Simulation summary

compound	case	method	remark	result
amorphous InGaZnO4 with 6.9 OH per nm²	Si atom (bonded to 3 H and N, and to O of the surface) of intact adsorbed SiH3(NMe2), coverage 0.86 per nm²	HSE06 ΔSCF on r2SCAN+rVV10 geometries	not checked against measurements; one small patch, and a learned potential made the glass; the surface is metastable, as it has a lower form; partly dissociated, with a bond stretched by over 18%	core-level Si 2p3/2 binding-energy shift (relative to Si bonded to 3 H and N in gaseous SiH3(NMe2)) -0.83 eV
Ir(111) surface with a 1/4 ML (2×2) oxygen overlayer in fcc hollow sites	Si atom (bonded to 2 H and 2 I, and to O of the surface) of intact adsorbed SiH2I2, surface coverage 0.98 nm⁻²	r2SCAN ΔSCF on r2SCAN+rVV10 geometries	not checked against measurements; at best metastable, as a reacted form is lower	Si 2p3/2 CLS (reference: Si bonded to 2 H and 2 I in SiH2I2 gas, adsorbate-free surface WF added) -1.78 eV; silicon 2p3/2 binding-energy shift due to initial-state effects, relative to Si bonded to 2 H and 2 I in an isolated SiH2I2 molecule, aligned to vacuum by adding the adsorbate-free slab's work function 0.31 eV; final-state (screening) part of the Si 2p3/2 shift (relative to Si bonded to 2 H and 2 I in gaseous SiH2I2, after adding the adsorbate-free surface's work function) -2.09 eV